Computed values

r²SCAN+rVV10 run on monoclinic SiO(NO3)2 (space group P21, no. 4) finished: E_form = -1.00 eV/atom
r2SCAN meta-GGA run on orthorhombic Cu2VO5 (copper vanadium oxide) (space group Pnma, no. 62) finished: atomic volume = 11.8 Å^3/atom
r2SCAN meta-GGA run on Zr3MoN5 (space group C2/m) finished: atomic volume = 11.7 Å^3/atom
r2SCAN meta-GGA run on hexagonal zinc sulfide (ZnS) (space group P6422, no. 181) finished: magnetic moment = 0.00 Bohr magnetons per atom